DFT results

Task: estimate the DFT-r2SCAN result for triclinic Sc₁₁Nb₃O₂₄ (space group P1).
Answer: E_form -3.61 eV/atom

Task: estimate the DFT-r2SCAN result for orthorhombic La₂AlGe₂ (space group Immm).
Answer: E_form -0.79 eV/atom

Q: What does DFT-r2SCAN give for tetragonal Zr₈N₇ (space group P4/mmm) (no spin)?
A: The E_form is -1.82 eV/atom.

Task: estimate the r2SCAN+rVV10 result for tetragonal tricadmium silicate (space group P4/nmm).
Answer: E_form -1.94 eV/atom

Task: estimate the DFT-HSE06 result for tetragonal HoOsGeH (space group P4/nmm).
Answer: E_form -0.57 eV/atom

Q: What does DFT-r2SCAN give for Mg3Au6Cd (space group P21/m)?
A: The E_form is -0.44 eV/atom.

Q: What does r2SCAN+rVV10 give for tetragonal chalcocite (copper(I) sulfide)?
A: The E_form is -0.20 eV/atom.
Measurements on Cu2S (orthorhombic) find a formation enthalpy of -79.5 kJ/mol, or -0.275 eV/atom (298 K).

Task: estimate the DFT-r2SCAN result for tetragonal SrCu₄In₂ (space group I4/mcm).
Answer: E_form -0.19 eV/atom

Q: What does DFT-r2SCAN give for trigonal LiNb₂CS₂ (space group P3m1) (no spin)?
A: The E_form is -1.16 eV/atom.

Task: estimate the DFT-r2SCAN result for orthorhombic OsAl₆ (space group Cmcm).
Answer: E_form -0.30 eV/atom

Q: What does DFT-HSE06 give for beta-bismuth tetratitanate?
A: The E_form is -2.60 eV/atom.

Task: estimate the DFT-r2SCAN result for orthorhombic Ti₄SnO₁₀ (space group Cmmm).
Answer: E_form -3.01 eV/atom

Task: estimate the r2SCAN+rVV10 result for tetragonal Ca₂TiO₄ (space group I4/mmm).
Answer: E_form -3.40 eV/atom

Task: estimate the r2SCAN+rVV10 result for orthorhombic Li₃Mg₂Hg (space group Amm2).
Answer: E_form -0.20 eV/atom

Q: What does DFT-r2SCAN give for tetragonal CaSnSe₂ (space group P4/mmm)?
A: The E_form is -1.36 eV/atom.

Q: What does r2SCAN+rVV10 give for rhombohedral HgInPSe (space group R3m)?
A: The E_form is -0.31 eV/atom.

Q: What does DFT-r2SCAN give for ScRuSn (space group P-62m)?
A: The E_form is -0.57 eV/atom.

Q: What does DFT-r2SCAN give for cubic Ca₃Pd₆Ga₂ (space group Im3̄m)?
A: The E_form is -0.77 eV/atom.

Task: estimate the DFT-PBEsol result for cubic Y₁₅CrAu₁₆ (space group Fm3̄m).
Answer: E_form -0.79 eV/atom

Q: What does r2SCAN+rVV10 give for 2H-SnS2 (space group P-3m1)?
A: The E_form is -0.52 eV/atom.
In the lab, it shows a formation enthalpy of -154 kJ/mol (298 K).

Task: estimate the DFT-r2SCAN result for monoclinic PdV₂O₆ (space group C2/c).
Answer: E_form -2.04 eV/atom

Task: estimate the DFT-r2SCAN result for Ca2Zn5Si (space group Amm2).
Answer: E_form -0.32 eV/atom

Q: What does DFT-r2SCAN give for MgHgTe2 (space group R3m)?
A: The E_form is -0.62 eV/atom.

Q: What does DFT-HSE06 give for LiSi2N3 (space group Cmc21)?
A: The E_form is -1.23 eV/atom.

Q: What does DFT-r2SCAN give for LaInO3 (space group Pm-3m)?
A: The E_form is -2.51 eV/atom.

Task: estimate the DFT-r2SCAN result for Ba3ZnO4 (space group Pnma).
Answer: E_form -2.43 eV/atom

Q: What does r2SCAN+rVV10 give for Cr2Rh2N (space group R-3m)?
A: The E_form is -0.33 eV/atom.

Task: estimate the DFT-PBEsol result for Bi2Ru2O7 (space group Fd-3m).
Answer: E_form -1.19 eV/atom

Task: estimate the vdW-DF-cx result for rhombohedral tin thiohypodiphosphate (space group R3̄).
Answer: E_form -0.34 eV/atom

Q: What does r2SCANh give for tetragonal BeCdSn₂P₄ (space group I4̄)?
A: The E_form is -0.22 eV/atom.

Q: What does DFT-r2SCAN give for rhombohedral HoTaN₂ (space group R3̄m)?
A: The E_form is -1.61 eV/atom.

Task: estimate the DFT-r2SCAN result for monoclinic YIrO₄ (space group P2₁/c).
Answer: E_form -1.98 eV/atom